DFT results

With DFT (r2SCAN), we obtain for LuBO₃ (Pnma) a magnetic moment of 0.00 μB per atom. Calculations on Ba26ScO26N (I4mm) with r2SCAN0 yield a magnetic moment of 0.00 μB per atom. Calculations on CsSc₉Se₁₂ (P31m) with DFT (PBEsol) yield a magnetic moment of 0.00 μB per atom. Calculations on Ta₂MoO₆ (P2/m) with r2SCAN+U yield a magnetic moment of 0.00 μB per atom. Calculations on CrRu12Ge10As (P3) with DFT (r2SCAN) (remark: the magnetic order is undecided) yield a magnetic moment of 0.12 μB per atom. Calculations on TiGe₂O₆ (P321) with hybrid DFT (HSE06) yield a magnetic moment of 0.00 μB per atom. Calculations on Ag7NiAl7HfTe16 (P2) with HSEsol yield a magnetic moment of 0.00 μB per atom. Calculations on Zr₃₂BC₂₄N₇ (Pmmm) with DFT (r2SCAN) yield a magnetic moment of 0.00 μB per atom.